Computed values

Calculations on Pb3O4 [Pbam] (+1% biaxial strain in the (001) plane) with r²SCAN-L yield a calculated E_gap of 1.40 eV. Measurements on unstrained Pb3O4 (red lead, P42/mbc) find a band gap of 2.14 eV.
Calculations on YCoZn4 [F-43m] (at a pressure of 2.5 GPa) with LDA yield a calculated E_gap of 0.31 eV.